DFT results

crystal & symmetry & case & method & remark & highest zone-center phonon [cm⁻¹] \\
\hline
Cs$_{3}$Li$_{2}$Cl$_{5}$ (cesium lithium chloride) & Imm2 & - & r2SCAN & without LO-TO splitting & 409 \\
Pd5Ge & R32 & on the lattice of Pd5Sn & r2SCAN & without LO-TO splitting & 193 \\
ZrPd5Ga & P4/mmm & - & SevenNet-0 (machine-learned potential) & without LO-TO splitting & 207 \\
intermetallic Ti$_{3}$Ir$_{2}$NiAl$_{3}$ & P-62m & (0001)-plane biaxial strain: +1.5% & MACE-MPA-0 (machine-learned potential) & without LO-TO splitting & 285 \\
intermetallic Pt$_{4}$Pd$_{6}$LiAu & I4/mmm & - & HSE06 & without LO-TO splitting & 324 \\
WMoSc$_{2}$Mg$_{2}$O$_{8}$ & C2/m & -1.5% [010] uniaxial strain & r2SCAN & not the ground state; without LO-TO splitting & 658 \\
Si$_{3}$C$_{2}$ & Cm & (001)-plane biaxial strain: -1.6% & r2SCAN & without LO-TO splitting & 959 \\
intermetallic Ti$_{3}$RePt$_{2}$ & P4/mmm & - & HISS & without LO-TO splitting & 333 \\